We ran PET-MAD-S 1.6+D3(BJ) (machine-learned potential) on HgVO3 (P-1) and found that its bulk modulus is 53 GPa.
We ran MACE-MPA-0 (machine-learned potential) on ordered Ba0.5Ca0.5As0.5P0.5 (P3m1, no. 156) and found that its bulk modulus is 40 GPa.
When ZnRh3W2 (P4/mmm, no. 123) is calculated with PET-MAD-S 1.6 (machine-learned potential), the bulk modulus is 229 GPa.
When CuCo2Sn2 (Pmma) is calculated with DFT-PBEsol, the bulk modulus is 152 GPa.